Computed values

According to transition-state theory on ωB97M-V//r²SCAN+rVV10, the reaction O-SiH3* + N2H4 → O-SiH2(NHNH2)* + H2 (co-reactant's ligand exchange; following O-H* + SiH3(NiPr2) → O-SiH3* + HNiPr2; the grafted Si is bonded to one O of the surface) on α-cristobalite SiO2(101) with 4.9 single silanols per nm² (1.63 nm² cell) (remark: r2SCAN+rVV10 missed its lab check on barriers; a higher saddle may lie on the way) has a log₁₀ of the rate of crossing the barrier from the gas, per free site, in s⁻¹, at p = 1 Torr and T = 100 °C of -8.5, a log₁₀ of the rate of crossing the barrier from the gas, per free site, in s⁻¹, at p = 1 Torr and T = 200 °C of -6.7, a log₁₀ of the rate of crossing the barrier from the gas, per free site, in s⁻¹, at p = 1 Torr and T = 300 °C of -5.6, a log₁₀ of the rate of crossing the barrier from the gas, per free site, in s⁻¹, at p = 1 Torr and T = 400 °C of -4.7, a common logarithm of the rate constant in s⁻¹ for the adsorbed reactant to cross the barrier at 100 °C of -7.2 and a common logarithm of the rate constant in s⁻¹ for the adsorbed reactant to cross the barrier at 200 °C of -3.2.